Calculated properties

With HSE06 + Boltzmann transport with a constant mean free path, we obtain for Li₂PdSb (F4̄3m, #216) (at the r2SCAN equilibrium geometry) (remark: the same calculation in r2SCAN missed its lab check) an ordinary weak-field Hall coefficient at 295 K (negative if electron-like) of 2.53 ×10⁻¹⁰ m³/C.